We ran r²SCAN on a (103) slab of B3Fe5 [I4/mcm] and found that its surface energy is 2.73 J/m².
We ran r²SCAN on a (110) slab of Cl5Cs2IrO [Cmcm] and found that its surface energy is 0.15 J/m².
We ran r²SCAN on a (111) slab of CrB-type BMn and found that its surface energy is 2.39 J/m².
We ran r²SCAN on a (11-2) slab of Co2Fe8Si [C2/m] and found that its surface energy is 2.68 J/m².
We ran r²SCAN on a (310) slab of zircon (O4SiZr) and found that its surface energy is 1.30 J/m².
When the (100) surface of A15 Nb3Ge [Pm-3n] is calculated with r²SCAN, the surface energy is 2.18 J/m².
We ran r²SCAN on a (100) slab of CaO5Sn2 [Pbam] and found that its surface energy is 0.97 J/m².
We ran r2SCAN+rVV10 on a (011) slab of GaIn2Se4Tl [I222] and found that its surface energy is 0.28 J/m².
When a (111) slab of BiLa3O [Pm-3m] is calculated with r2SCAN+rVV10, the surface energy is 0.99 J/m².
When a (11-3) slab of O8PbW2 [P2/c] is calculated with r²SCAN, the surface energy is 0.61 J/m².
When the (411) surface of Ca4Rh3 [I-43d] is calculated with r²SCAN (remark: perhaps lowered by a distortion), the surface energy is 0.39 J/m².
When a (100) slab of In5LiO8 [F-43m] is calculated with r²SCAN, the surface energy is 0.86 J/m².
We ran PBEsol on a (211) slab of CrNb4Si3 [I4/mcm] (NM calculation) and found that its surface energy is 2.73 J/m².
When a (011) slab of AsCo2Ge [P21/c] (NM calculation) is calculated with r²SCAN, the surface energy is 1.71 J/m².
When a (10-1) slab of Ag2CdGeSe2Te2 [C2] is calculated with r²SCAN, the surface energy is 0.29 J/m².
We ran r²SCAN on a (10-17) slab of Al6PtSi4Tb2 [R-3m] and found that its surface energy is 0.98 J/m².
We ran r²SCAN on a (130) slab of ErRbSe3Zn [Cmcm] and found that its surface energy is 0.35 J/m².
We ran r2SCAN+rVV10 on a (01-12) slab of AgSe8Sn4 [R-3m] and found that its surface energy is 0.44 J/m².
We ran r2SCAN+rVV10 on a (101) slab of GaKTe2 [I-42d] and found that its surface energy is 0.34 J/m².
When a (021) slab of δ-NbNi3 (NM calculation) is calculated with r²SCAN, the surface energy is 2.56 J/m².
We ran r²SCAN on a (11-21) slab of AsNaSr [P-62m] (remark: may be polar) and found that its surface energy is 0.68 J/m².
We ran r²SCAN on a (331) slab of pyrochlore Cd2O7Sb2 (remark: may be polar) and found that its surface energy is 1.66 J/m².
When the (20-21) surface of NaLi3Sr2Cd12 [P-6m2] is calculated with r²SCAN, the surface energy is 0.62 J/m².
We ran r²SCAN on the (11-20) surface of Co2Al5 [P63/mmc] (no spin) and found that its surface energy is 1.71 J/m².